Computed values

| crystal | space group | system | functional | net magnetic moment μ [μB per atom] |
|---|---|---|---|---|
| SrCo2P2 | I4/mmm | -0.8% uniaxial strain along [001] | PBEsol | 0.14 |
| FeMnNiPd | P4mm | - | r2SCAN | 2.03 |